First-principles data

| formula | symmetry | theory | result |
|---|---|---|---|
| GaAuIrLa2 | #11 | r2SCAN | Bader volume averaged over La sites 22.9 Å^3; Bader volume averaged over Ir sites 26.1 Å^3; Bader volume averaged over Au sites 31.2 Å^3; Bader volume averaged over Ga sites 18.1 Å^3 |
| CdCl2 | #166 | r²SCAN+rVV10 | Bader volume averaged over Cd sites 15.7 Å^3; Bader volume averaged over Cl sites 28.9 Å^3 |
| C6H4CuNO2 | #43 | r²SCAN+rVV10 | Bader volume averaged over N sites 12.0 Å^3; Bader volume averaged over H sites 6.3 Å^3; Bader volume averaged over Cu sites 16.6 Å^3; Bader volume averaged over C sites 9.3 Å^3; Bader volume averaged over O sites 16.5 Å^3 |
| In2Au3Ag7 | #65 | r2SCAN | Bader volume averaged over Ag sites 18.5 Å^3; Bader volume averaged over Au sites 21.5 Å^3; Bader volume averaged over In sites 21.1 Å^3 |
| CaAs4 | P41212 | r²SCAN+rVV10 | Bader volume averaged over Ca sites 14.7 Å^3; Bader volume averaged over As sites 29.8 Å^3 |
| PuSnBr5 | P21/m | r²SCAN+rVV10 | Bader volume averaged over Pu sites 21.0 Å^3; Bader volume averaged over Sn sites 23.5 Å^3; Bader volume averaged over Br sites 35.3 Å^3 |
| Mn5Si3-type Ti5Si3 | - | r2SCAN | Bader volume averaged over Ti sites 11.4 Å^3; Bader volume averaged over Si sites 21.8 Å^3 |
| orthorhombic Ti3Bi4O12 | #41 | r2SCAN | Bader volume averaged over Bi sites 17.7 Å^3; Bader volume averaged over Ti sites 7.1 Å^3; Bader volume averaged over O sites 12.8 Å^3 |
| C18H12N4O4 | #2 | r²SCAN+rVV10 | Bader volume averaged over C sites 8.7 Å^3; Bader volume averaged over H sites 6.0 Å^3; Bader volume averaged over O sites 18.4 Å^3; Bader volume averaged over N sites 13.7 Å^3 |
| Bi2Zr6Mg | #189 | r2SCAN | Bader volume averaged over Mg sites 6.5 Å^3; Bader volume averaged over Zr sites 22.9 Å^3; Bader volume averaged over Bi sites 33.5 Å^3 |
| Ni3Sc5Y2 | #36 | r2SCAN | Bader volume averaged over Y sites 18.9 Å^3; Bader volume averaged over Sc sites 16.6 Å^3; Bader volume averaged over Ni sites 31.1 Å^3 |
| Sn2Ba | #141 | r2SCAN | Bader volume averaged over Ba sites 31.4 Å^3; Bader volume averaged over Sn sites 39.0 Å^3 |
| SnRhMg3 | #63 | r2SCAN | Bader volume averaged over Mg sites 7.0 Å^3; Bader volume averaged over Rh sites 39.7 Å^3; Bader volume averaged over Sn sites 36.7 Å^3 |
| C8H15ClFNO4 | #2 | r²SCAN+rVV10 | Bader volume averaged over C sites 7.2 Å^3; Bader volume averaged over H sites 5.5 Å^3; Bader volume averaged over O sites 16.0 Å^3; Bader volume averaged over N sites 13.1 Å^3; Bader volume averaged over Cl sites 34.3 Å^3; Bader volume averaged over F sites 14.5 Å^3 |
| C10H2Cl4F3NO2 | #2 | r²SCAN+rVV10 | Bader volume averaged over C sites 7.5 Å^3; Bader volume averaged over H sites 5.5 Å^3; Bader volume averaged over O sites 17.8 Å^3; Bader volume averaged over N sites 11.2 Å^3; Bader volume averaged over Cl sites 27.7 Å^3; Bader volume averaged over F sites 15.3 Å^3 |
| Zn3LaAs3 | #148 | r2SCAN | Bader volume averaged over La sites 22.2 Å^3; Bader volume averaged over Zn sites 15.3 Å^3; Bader volume averaged over As sites 30.1 Å^3 |
| Hf2YP3 | #164 | r2SCAN | Bader volume averaged over Y sites 14.5 Å^3; Bader volume averaged over Hf sites 13.4 Å^3; Bader volume averaged over P sites 24.7 Å^3 |
| LaCuGe2 | Cmcm | r2SCAN | Bader volume averaged over La sites 22.3 Å^3; Bader volume averaged over Cu sites 14.7 Å^3; Bader volume averaged over Ge sites 21.8 Å^3 |
| K2Li2ThSe4 | C2/m | r²SCAN+rVV10 | Bader volume averaged over K sites 22.5 Å^3; Bader volume averaged over Li sites 3.6 Å^3; Bader volume averaged over Th sites 21.9 Å^3; Bader volume averaged over Se sites 41.6 Å^3 |
| C12H8Br2CoN4 | P-1 | r²SCAN+rVV10 | Bader volume averaged over Co sites 10.6 Å^3; Bader volume averaged over C sites 10.5 Å^3; Bader volume averaged over N sites 18.0 Å^3; Bader volume averaged over H sites 6.0 Å^3; Bader volume averaged over Br sites 33.5 Å^3 |
| Ga12PdDy4 | #229 | r2SCAN | Bader volume averaged over Dy sites 16.7 Å^3; Bader volume averaged over Pd sites 20.6 Å^3; Bader volume averaged over Ga sites 18.8 Å^3 |
| C11H15N3O2 | C2/c | r²SCAN+rVV10 | Bader volume averaged over C sites 8.4 Å^3; Bader volume averaged over H sites 6.4 Å^3; Bader volume averaged over O sites 17.1 Å^3; Bader volume averaged over N sites 12.4 Å^3 |
| AgSO4·H2O | P-1 | r2SCAN | Bader volume averaged over Ag sites 16.4 Å^3; Bader volume averaged over H sites 1.6 Å^3; Bader volume averaged over S sites 3.6 Å^3; Bader volume averaged over O sites 15.5 Å^3 |
| Ga2BaO3S | #44 | r2SCAN | Bader volume averaged over Ba sites 25.1 Å^3; Bader volume averaged over Ga sites 9.7 Å^3; Bader volume averaged over O sites 16.5 Å^3; Bader volume averaged over S sites 28.3 Å^3 |
| Lu2BaS4 | #62 | r2SCAN | Bader volume averaged over Ba sites 25.4 Å^3; Bader volume averaged over Lu sites 14.0 Å^3; Bader volume averaged over S sites 29.7 Å^3 |
| AlZn2CuTe4 | #121 | r²SCAN+rVV10 | Bader volume averaged over Cu sites 17.0 Å^3; Bader volume averaged over Zn sites 16.8 Å^3; Bader volume averaged over Al sites 8.6 Å^3; Bader volume averaged over Te sites 40.4 Å^3 |
| La4Zn2O | I4/mmm | r2SCAN | Bader volume averaged over La sites 26.9 Å^3; Bader volume averaged over Zn sites 34.0 Å^3; Bader volume averaged over O sites 13.2 Å^3 |
| C10H4Cl4N2O2 | C2/c | r²SCAN+rVV10 | Bader volume averaged over C sites 8.1 Å^3; Bader volume averaged over H sites 5.3 Å^3; Bader volume averaged over O sites 13.8 Å^3; Bader volume averaged over N sites 16.3 Å^3; Bader volume averaged over Cl sites 30.6 Å^3 |
| Cu2HfTe2Se | C2/m | r2SCAN | Bader volume averaged over Cu sites 14.9 Å^3; Bader volume averaged over Hf sites 14.3 Å^3; Bader volume averaged over Te sites 34.1 Å^3; Bader volume averaged over Se sites 27.1 Å^3 |
| Ag4Y3Gd | #123 | r2SCAN | Bader volume averaged over Gd sites 19.9 Å^3; Bader volume averaged over Y sites 17.2 Å^3; Bader volume averaged over Ag sites 30.1 Å^3 |
| Na2CaVO9P2 | #62 | r²SCAN+U | Bader volume averaged over Na sites 7.9 Å^3; Bader volume averaged over Ca sites 12.0 Å^3; Bader volume averaged over V sites 7.4 Å^3; Bader volume averaged over P sites 2.8 Å^3; Bader volume averaged over O sites 14.7 Å^3 |
| Zr5In4Ga | P4/mmm | r2SCAN | Bader volume averaged over Zr sites 18.0 Å^3; Bader volume averaged over In sites 25.4 Å^3; Bader volume averaged over Ga sites 21.2 Å^3 |